LAK on r²SCAN geometries predicts that a Zn atom (neighbours O at 1.95, 1.97 and 2.00 Å; H at 1.64 Å; nearest metal Zn at 3.12 Å; 1.64 Å from the defect) at two interstitial H from a split H2 (charge 0; as one H on metal and a hydroxyl; the metals nearest to either H are Zn at 1.6 Å, Zn at 1.9 Å, Ga at 2.3 Å, Zn at 2.5 Å and In at 2.7 Å) in a-In–Ga–Zn–O with cation ratio In:Ga:Zn = 3:1:2 (remark: such values missed their lab check; a learned potential made the glass; includes a lasting rearrangement of the glass; the sign means little, as η is near 1) has a ⁶⁷Zn NMR quadrupolar coupling parameter C_Q of 19.1 MHz and an EFG asymmetry parameter η of 0.84.

r²SCAN+rVV10 on rescaled rev-vdW-DF2 geometries gives O out-diffusion at the Ru(10-11) surface (the most weakly bound atom of an adsorbed layer of 15.1 O atoms/nm² (10 per cell), with the others left on the surface, from its most stable site 2.15 to 4.3 Å deep to that up to 2.15 Å deep) (remark: not checked against measurements) an overall ΔE‡ (no ZPE correction) of 1.00 eV.

HISS predicts that an As vacancy near the interface of HfO2 on GaAs(110) (3.1 Å into the GaAs from interface 1, the upper (110) face of GaAs against HfO2, at a site bonded to 4 Ga) (remark: one site in one model; a metastable level in HSE06; the defect moves or rebonds away from this site; the same calculation in HSE06 missed its lab check) has a (+1/0) charge transition level above the VBM of GaAs of 1.01 eV, a (0/-1) charge transition level above the VBM of GaAs of 0.70 eV and a (-1/-2) charge transition level above the VBM of GaAs of 1.62 eV.

RPBE//rev-vdW-DF2 predicts that N2(ads) on Mo(110) with an initial EtCp coverage of 2.3 per nm² (1.75 nm² cell) (remark: the same calculation in rev-vdW-DF2 missed its lab check on clean surfaces; the clean surface's cell may differ in width) has an E_ads − E_ads(clean surface), positive if weaker of 0.54 eV.